{"compound": "scission of surface-bound CCC(C)O into surface-bound CCO and C2 on Ru(10-11)", "method": "optB88-vdW//rev-vdW-DF2", "remark": "the same calculation in rev-vdW-DF2 missed its lab check", "transition-state energy relative to the adsorbed reactant [eV]": 0.60}
{"compound": "the reaction Ti(NH2)Br* → Ti(HBr)(NH)* on N/Ti-terminated TiN(100)", "method": "r2SCAN+rVV10//rev-vdW-DF2", "remark": "the same calculation in rev-vdW-DF2 missed its lab check", "transition-state energy relative to the adsorbed reactant [eV]": 3.48}
{"compound": "elementary step SiI2CH2CHCH2* + * → CH2CHCH2* + SiI2* on Si-terminated NiSi2(111)", "method": "RPBE//rev-vdW-DF2", "remark": "a reactant or product has no intact minimum; further bonds break past the saddle", "transition-state energy relative to the adsorbed reactant [eV]": 1.03}
{"compound": "dissociation of adsorbed HN(CH3)2 into N(CH3)2* and H* on Si-terminated NbSi2(10-12)", "method": "optB88-vdW//rev-vdW-DF2", "remark": "the same calculation in rev-vdW-DF2 missed its lab check", "transition-state energy relative to the adsorbed reactant [eV]": 0.92, "transition-state level on the energy profile, with the gas-phase reactant as zero [eV]": -0.27}